DFT results

compound & symmetry & method & remark & formation enthalpy [eV/atom] \\
\hline
LiTe₂S & Cm & optB88-vdW & doubtful: it includes the strain energy of another functional's geometry & -0.38 \\
In₃CrNb₂Hf₆ & Cmmm & DFT-PBEsol & - & -0.12 \\
ZrPb2CGe2 & I-4m2 & DFT-PBEsol & - & 0.74 \\
ZrTa2Pd3Zn6 & Imm2 & hybrid DFT (HSE06) & - & -0.31 \\